amorphous InGaZnO4 of low density (4.75 g/cm³), Ga atom (bonded to 4 O; to 5 O without the defect; 2.00 Å from the defect) at an O vacancy (charge +2; the missing O was bonded to 1 In and 2 Ga; nearest metals Ga at 1.9 Å, Ga at 2.0 Å, In at 2.4 Å, Ga at 3.3 Å and Ga at 3.5 Å) | HSE06 on r2SCAN geometries (remark: such values missed their lab check; a learned potential made the glass) | quadrupole coupling C_Q of ⁷¹Ga 20.8 MHz